Simulation summary

When Ca2CuGe2 (C2/m) (+1% uniaxial strain along [100]) is calculated with PET-OMat-S (machine-learned potential), the strain energy is 0.523 meV/atom and the uniaxial stress (tension positive) is 0.772 GPa.

When triclinic C₁₄H₄Te₁₂ (#2) is calculated with HSE06+D3(BJ) (remark: doubtful: it includes the strain energy of another functional's geometry), the heat of formation is 0.71 eV per atom.

We ran r²SCAN on monoclinic Ba₂Pd₂TeSeO₁₂ (#5) (using the Ca₂Pd₂TeSeO₁₂ cell parameters) and found that its mh* (harmonic average over directions) is 1.962 m₀.

We ran PBEsol on cubic Zr-Co compound ZrCo₃ (#221) and found that its density of electronic states g(E) within roughly 0.2 eV on either side of the Fermi level is 1.233 states/eV per atom, its mean carrier speed at the Fermi energy is 2.482 10⁵ m/s, its spin polarization near the Fermi level is -68.60 %, its polycrystalline shear modulus in the Voigt-Reuss-Hill approximation is 76.65 GPa, its Hill-averaged Young's modulus is 203.2 GPa and its elastic tensor component C11 is 258.2 GPa.